Calculated properties

| formula | space group | case | functional | remark | result |
|---|---|---|---|---|---|
| wurtzite aluminum nitride | P6_3mc, hexagonal | Ge_{Al}–Ge_{Al}, charge 0 | r²SCAN | - | Bader charge of N (one atom 1.7 Å from the defect's centre) -2.11 e; Bader charge of N (one atom 2.3 Å from the defect's centre) -2.20 e; Bader charge of N (mean over 2 atoms 2.4 Å from the defect's centre) -2.15 e; Bader charge of Al (one atom 2.7 Å from the defect's centre) 2.41 e; Bader charge of N (mean over 2 atoms 3.2 Å from the defect's centre) -2.20 e; Bader charge of N (one atom 3.3 Å from the defect's centre) -2.16 e |
| adsorbate-free β-Si3N4(0001) | - | surface N atom (bonded to 2 Si, and to B of the adsorbate; 0.2 Å below the adsorbate-free surface's top heavy atom) beside reacted BF3 (split into BF2 (on N and Si) and F (on Si)), coverage 0.67 per nm² | r2SCAN on r2SCAN+rVV10 geometries | the surface is metastable, as it has a lower form; other products may be lower | Bader charge of N (ground state) -2.27 e; Bader charge of N (with the core hole, counting its charge) -1.70 e |
| pristine TiN (100) facet | - | N atom (in C4H10N; bonded to 2 C, and to Ti of the surface) of the adsorbed product of the step Ta(NtBu)(NEt2)3 → Ta(NtBu)(NEt2)2* + NEt2*, coverage 0.86 per nm² | r2SCAN on r2SCAN+rVV10 geometries | the product may have lower forms | Bader charge of N (ground state) -1.23 e |
| amorphous Al2O3 sandwiched between TiN(001) electrodes | - | N atom (bonded to 6 Ti at 2.10 to 2.12 Å; 3.0 Å from the defect's centre; 2.1 Å into the electrode from the electrode's other outer plane) at O on N's site (4.2 Å into the electrode from the electrode's outer plane) in a stack | r²SCAN | one small model of the interface; the stack has a lower, rebuilt form | Bader charge of N (ground state) -1.85 e |
| pristine (10-10)-oriented slab of wurtzite-phase ZnO | - | N atom (in C2H6N; bonded to 2 C, and to 2 Zn of the surface) of the adsorbed product of the step ZrCp(NMe2)3 → Zr(C5H5)(NMe2)2* + NMe2*, coverage 0.75 per nm² | r2SCAN on r2SCAN+rVV10 geometries | the product may have lower forms | Bader charge of N (ground state) -1.21 e; Bader charge of N (with the core hole, counting its charge) -1.18 e; adsorbate's gain of Bader electrons with the core hole (which overstates the charge transfer) 0.35 |
| pristine p(2×2)-reconstructed Si(100) with buckled dimers | - | N atom (bonded to 2 C and Hf; one of 2 alike) of intact adsorbed Hf(NEtMe)4, coverage 0.42 per nm² | r2SCAN on r2SCAN+rVV10 geometries | - | Bader charge of N (ground state) -1.26 e; Bader charge of N (with the core hole, counting its charge) -1.19 e; adsorbate's gain of Bader electrons with the core hole (which overstates the charge transfer) 0.30 |
| wurtzite gallium nitride | P6_3mc, hexagonal | Ca_{Ga}–Sn_{Ga}, charge 0, atom: N with 2 Ga at 1.91 Å, 1 Sn at 2.00 Å and 1 Ca at 2.26 Å, 2.0 Å from the defect | r²SCAN | - | Bader charge of N (ground state) -1.64 e; change in the Bader charge of N (from the perfect crystal) -0.03 e |
| clean (111) surface of aluminum | - | N atom (bonded to 2 C and Zr, and to Al of the surface; one of 2 alike) of intact adsorbed ZrCp(NMe2)3, coverage 0.91 per nm² | r2SCAN on r2SCAN+rVV10 geometries | partly dissociated, with a bond stretched by over 18% | Bader charge of N (ground state) -1.44 e; Bader charge of N (with the core hole, counting its charge) -1.29 e; adsorbate's gain of Bader electrons with the core hole (which overstates the charge transfer) 0.54; range of the initial-state N 1s shifts over the like atoms (highest less lowest) 0.10 eV |
| bixbyite In2O3 exposing an adsorbate-free (111) plane | - | N atom (bonded to 2 C, and to In of the surface) of intact adsorbed pyridine, coverage 0.56 per nm² | r2SCAN on r2SCAN+rVV10 geometries | - | Bader charge of N (ground state) -1.35 e; Bader charge of N (with the core hole, counting its charge) -1.21 e; adsorbate's gain of Bader electrons with the core hole (which overstates the charge transfer) 0.28 |
| hydroxylated monoclinic ZrO2(-111) surface (4.5 bridging OH/nm²) | - | N atom (bonded to 3 Si, and to Zr of the surface) of intact adsorbed trisilylamine, coverage 0.75 per nm² | r2SCAN on r2SCAN+rVV10 geometries | - | Bader charge of N (ground state) -2.26 e; Bader charge of N (with the core hole, counting its charge) -1.72 e; adsorbate's gain of Bader electrons with the core hole (which overstates the charge transfer) 0.22 |
| HfSiO4 | I41/amd | N on O's site next to Si on Hf's site, charge +1, atom: N with 1 O at 1.52 Å and 2 Si at 1.80 to 1.86 Å, part of the defect | r²SCAN | - | Bader charge of N (ground state) -1.25 e |
| HfO2(001) (monoclinic, clean surface) | - | N atom (bonded to 2 C and Si, and to Hf of the surface) of intact adsorbed SiMe3(NMe2), coverage 0.95 per nm² | r2SCAN on r2SCAN+rVV10 geometries | the surface is metastable, as it has a lower form; a bond of the surface opens | Bader charge of N (ground state) -1.46 e; Bader charge of N (with the core hole, counting its charge) -1.30 e; adsorbate's gain of Bader electrons with the core hole (which overstates the charge transfer) 0.18 |
| ZB indium phosphide | - | Mg_{In}–N_{P}, charge -1, atom: N with 1 Mg at 2.10 Å and 3 In at 2.23 Å, part of the defect | r²SCAN | - | Bader charge of N (ground state) -1.45 e |
| pristine hexagonal La2O3(0001) | - | N atom (bonded to 2 C and Si, and to La of the surface; one of 2 alike) of intact adsorbed SiMe2(NMe2)2, coverage 0.83 per nm² | r2SCAN on r2SCAN+rVV10 geometries | - | Bader charge of N (ground state) -1.38 e |
| h-BN | P63/mmc | N on B's site next to Si on B's site, at the measured lattice, charge +1 | r²SCAN | - | Bader charge of N (one atom 0.8 Å from the defect's centre) -1.54 e; Bader charge of N (one atom 1.4 Å from the defect's centre) 0.02 e; Bader charge of N (one atom 1.9 Å from the defect's centre) -1.48 e; Bader charge of N (one atom 2.0 Å from the defect's centre) -2.26 e; Bader charge of B (mean over 2 atoms 2.2 Å from the defect's centre) 2.21 e; Bader charge of N (one atom 2.6 Å from the defect's centre) -1.46 e |